DFT results

| Formula | Space group | Functional | Result |
|---|---|---|---|
| LiCmTi2O6 | Pmc21 | DFT (r2SCAN) | total magnetic moment 0.00 μB per formula unit |
| CrCm₂N₄ | Pnma | DFT (r2SCAN) | total magnetic moment 0.00 μB per formula unit |
| KCmGeS4 | P21 | r²SCAN+rVV10 | total magnetic moment 0.00 μB per formula unit |
| RaFe₂CmO₅ | P4/mmm | r²SCAN+U | total magnetic moment 0.00 μB per formula unit |
| LiCmPo₂ | R3̄m | r²SCAN+rVV10 | total magnetic moment 0.00 μB per formula unit |
| Cm₂MoN₄ | Fddd | DFT (r2SCAN) | total magnetic moment 0.00 μB per formula unit |
| Y₃CmZr₄O₁₄ | R3̄m | DFT (r2SCAN) | total magnetic moment 7 μB per formula unit; μ_0M_s 0.28 T |
| Cm₂H₄Te | R3̄m | DFT (r2SCAN) | total magnetic moment 0.00 μB per formula unit |
| CuFeCm₂O₆ | P2₁/c | r²SCAN+U | total magnetic moment 3 μB per formula unit; μ_0M_s 0.30 T |
| SrCmN₂ | R3̄m | DFT (r2SCAN) | total magnetic moment 6 μB per formula unit; μ_0M_s 1.04 T; degree of spin polarisation at the Fermi energy 100 % |
| AmCm3(PO4)4 | Cm | DFT (r2SCAN) | total magnetic moment 0.00 μB per formula unit |
| Ba₂CmRuO₆ | Fm3̄m | DFT (r2SCAN) | total magnetic moment 4 μB per formula unit; μ_0M_s 0.31 T |
| Cm₂TeI₂ | R3̄m | r²SCAN+rVV10 | total magnetic moment 0.00 μB per formula unit |
| RaCoCm₂S₅ | I4/mcm | DFT (r2SCAN) | total magnetic moment 0.00 μB per formula unit |
| CmPdBi | F4̄3m | r²SCAN+rVV10 | total magnetic moment 0.00 μB per formula unit |
| EuCm(PO₄)₂ | I4̄m2 | DFT (r2SCAN) | total magnetic moment 6.99 μB per formula unit; μ_0M_s 0.53 T |